DFT results

Formula	Symmetry	System	Method	Result
trigonal ordered MoS1.75Se0.25	P3m1, trigonal	under 1 GPa pressure	HSE06@PBE	calculated smallest direct gap 1.927 eV
Fe5CuSe6	R-3	+0.5% biaxial strain in the (0001) plane	DFT (PBEsol)	calculated band gap 0.00 eV